formula & symmetry & system & functional & Einstein wavenumber ν̃_E in the stiffest direction with the remaining atoms held fixed [cm⁻¹] & second-highest vibrational wavenumber from the single-atom partial Hessian (all other atoms frozen) [cm⁻¹] & Einstein wavenumber along the softest principal axis (all other atoms fixed) [cm⁻¹] \\
\hline
3C-SiC & F-43m & phosphorus–boron complex (PSi–BSi), 3C polytype, charge 0, Cs symmetry, atom: the defect's B, with 4 C as neighbours & DFT (r2SCAN) & 634 & 628 & 575 \\